{"compound": "SiH3CH3 adsorbed on Co/Si-terminated CoSi(100) precovered with 8.5 Cl per nm²", "system": "1.17 nm² cell", "method": "rev-vdW-DF2", "remark": "the surface itself rearranges", "C-H bond length within the adsorbate [Å]": 1.10, "C-Si bond length within the adsorbate [Å]": 1.88, "longest Si-H bond length within the adsorbate [Å]": 1.50}